Calculations on ZrMn₆Ge₆ (P6/mmm, No. 191) with PBEsol+DMFT yield a calculated band gap of 0.00 eV.
With HSEsol, we obtain for the neutral point defect Sn_Cd in CdSnO₃ (R3c, No. 161) (40-site supercell) a calculated widest gap near the Fermi level of 1.503 eV and a calculated gap between filled and empty levels of 1.028 eV. Measurements on undoped CdSnO3 (perovskite) find a band gap of 3.0 eV.
With r2SCAN+D3(BJ)-ATM, we obtain for the point defect Se_As (site 1 of 2) in ordered GaAs₀.₇₅Sb₀.₂₅ (Pmm2, No. 25) (sublattice concentration 1/12) a calculated widest gap near the Fermi level of 0.392 eV and a calculated gap between filled and empty levels of 0.000 eV. In experiments on GaAs0.75Sb0.25 (alloy, F-43m), the band gap is 1.08 eV (film, 300 K, photoemission).
With DFT-HSE06, we obtain for ordered Zr₀.₄Ti₀.₆N (Immm, No. 71) a density of states within about 0.4 eV of the Fermi level of 0.341 states/eV per atom.